Computed values

Task: estimate the DFT-LDA result for a neutral vacant indium site (Vac_In) in orthorhombic In2TiO5 (indium titanium oxide) (space group Cmcm, no. 63) (48-atom cell).
Answer: calculated gap between the highest occupied and lowest unoccupied levels 0.276 eV

Q: What does r2SCAN meta-GGA give for tetragonal NaAgZnSnS4 (space group I-4, no. 82)?
A: The VRH shear modulus G is 14.22 GPa, the E_Hill is 39.02 GPa, the ω_max(Γ) of the simulation cell is 342.0 cm⁻¹, the Ag2ZnSnS4–Na2ZnSnS4 mixing energy (I-42m endmembers as reference) is -0.449 meV per atom, the ν_H is 0.372 and the polycrystalline longitudinal sound velocity is 4.237 km s⁻¹.